formula; space group; case; functional; remark; change in the rigid work of separation per S atom (from the pure crystal's) [eV]; peak traction (in rigid separation, estimated at r2SCAN's peak opening) [GPa]; relative change in the peak traction (from the pure crystal's, estimated at r2SCAN's peak opening) [%]
CoSi2; Fm-3m; cleavage through a sheet of S on Si sites in the (111) plane, fluorite-type structure, 2.05 S per nm² or 1 per 4 primitive cells of the plane, neutral cell, cut between atomic planes 1.53 Å apart, with Si outermost on both sides; PBEsol on rescaled r2SCAN geometries; not checked against measurements; -1.71; 25.8; -11.5